1. cubic TaC (Fm-3m, cubic), antimony diffusion by exchange with a vacancy, C-site substitutional–vacancy pair, vacancy also on the C site: PBEsol on r2SCAN geometries (remark: not checked against measurements; activation energies built on it missed their lab check) barrier to long-range 3D migration 3.81 eV, highest saddle-point energy for solute jumps, relative to the most stable solute–vacancy pair 3.71 eV
2. Nd-doped polar orthorhombic HfO2 (Pca2₁) with Nd on 6.25% of cation sites and charge-compensating vacancies on 1.56% of O sites, (001) film with εxx = εyy = -2% in the film plane, one Hf30Nd2O63 SQS supercell, all polar units switched together via the tetragonal phase: DFT-PBEsol (remark: not checked against measurements; the tetragonal structure is distorted) switching barrier Eb 65.8 meV per formula unit, energy of the switched state referenced to the as-built state, dopants staying on the same sites 35.8 meV per formula unit, ½ΔP on switching, c-axis component 53.8 μC cm⁻²
3. gaseous B(OMe), name: methoxoboron: binary-encounter-Bethe (BEB) theory on G0W0 levels//ωB97X-D3(BJ) (remark: this method missed its lab check) maximum total EI cross section 6.36 Å²
4. cubic Rh (Fm-3m, cubic), unsupported (111) film with a thickness of 3.95 nm, made, 18-atomic-layer-thick film: DFT (r2SCAN) (remark: magnetic here, unlike the bulk, perhaps spuriously; functionals differ widely on its moments) N(EF) 1.27 states/(eV atom)